Calculated properties

We ran HSE06+D3 on CO2 (space group P42/mnm) (at 4 GPa) and found that its calculated minimum vertical band gap is 9.257 eV, its isotropic shear modulus μ (Hill approximation) is 9.06 GPa, its aggregate Young's modulus Y (VRH) is 24.63 GPa, its elastic stiffness c11 is 32.86 GPa, its elastic stiffness c12 is 29.11 GPa and its elastic stiffness c13 is 25.06 GPa. In the lab, CO2 (solid, Pa-3) at ambient pressure shows a Young's modulus of 13.12 GPa (80 K). When Cd2La3YO8 (space group Amm2) is calculated with DD-r2SCANH, the calculated minimum vertical band gap is 2.558 eV and the median optical transition energy is 9.114 eV. When Br3 Cl3 Ti2 (space group Amm2, orthorhombic) ((010)-plane biaxial strain: +1.5%) is calculated with HSE06+D3(BJ), the calculated minimum vertical band gap is 1.619 eV. We ran r2SCAN+rVV10 on Ge1 O8 Pb5 (space group P-1, triclinic) ((001)-plane biaxial strain: +2%) and found that its calculated minimum vertical band gap is 2.582 eV. When Be2 Hg1 Se1 Te3 Zn1 (space group Pmm2, orthorhombic) is calculated with r²SCAN, the calculated minimum vertical band gap is 1.612 eV. We ran HSE on Hg3 S5 Se3 Zn5 (space group P3m1, trigonal) (+1% biaxial strain in (0001), no Poisson relaxation) and found that its calculated minimum vertical band gap is 0.740 eV. We ran DD-RSH-CAM on Ag1 C1 N1 O1 (space group R3m, rhombohedral) and found that its calculated minimum vertical band gap is 5.268 eV. We ran HSE on Mg2Ge5ZnO8 (space group P4mm) (at 0.5 GPa) and found that its calculated minimum vertical band gap is 1.933 eV and its median optical transition energy is 6.827 eV.